compound & case & method & remark & result \\
\hline
Si(100)-(2×1) with two F atoms per dimer, one at each end & N atom (bonded to 2 C and Hf; N-C 1.45 Å, N-Hf 2.00 Å) of intact adsorbed HfCp(NMe2)3, adsorption density 0.85 nm⁻² & HSE06 ΔSCF on r2SCAN+rVV10 geometries & not checked against measurements; partly dissociated, with a bond stretched by over 18%; at best metastable, as a reacted form is lower & core-level N 1s binding-energy shift relative to N bonded to 2 C and Hf in gaseous HfCp(NMe2)3, a mean over 3 such atoms 1.10 eV \\
bare m-HfO₂(1̄11) surface & N atom (in C8H24N4Ta; bonded to 2 C and Ta; N-C 1.46 Å, N-Ta 1.99 Å) of the adsorbed product of the step Ta(NMe2)5 → Ta(NMe2)4* + NMe2*, adsorption density 0.76 nm⁻² & r2SCAN ΔSCF on r2SCAN+rVV10 geometries & not checked against measurements; the product may have lower forms & nitrogen 1s core-level binding-energy shift relative to N bonded to 2 C and Ta in gaseous Ta[N(CH3)2]5, mean of 5 atoms of this kind 0.92 eV; ΔEIS(N 1s) relative to N bonded to 2 C and Ta in gaseous Ta(NMe2)5, averaged over 5 such atoms 1.93 eV; screening part of the nitrogen 1s chemical shift, ref. N bound to 2 C and Ta in gaseous PDMAT, averaged over 5 such atoms -1.01 eV \\